Formula & Space group & System & Functional & Computed band gap [eV] \\
\hline
Ti$_2$PSe$_2$ & R$\bar{3}$m, #166 & 2D form, 1 layer & HSE06+D3(BJ) & 0.00 \\
CoFe$_6$Ge & C2/m, #12 & - & HISS & 0.00 \\
(11$\bar{2}$0) Bi$_2$ScCa surface & R$\bar{3}$m, #166 & 12.7 Å film & HSE & 0.00 \\
(010) NbZrSi surface & Pnma, #62 & 5.4 Å film & r²SCAN & 0.00 \\
Mo$_2$TaTi & Cmcm, #63 & - & r²SCAN+SOC & 0.00 \\
(110) ZrTiCrN$_3$ surface & I4mm, #107 & 8.7 Å film & HSE12 & 0.00 \\
Sb6TeO12 & R-3 & - & HSE06+D3 & 4.13 \\
PbZn$_2$AgBa & Imm2, #44 & - & AM05 & 0.00 \\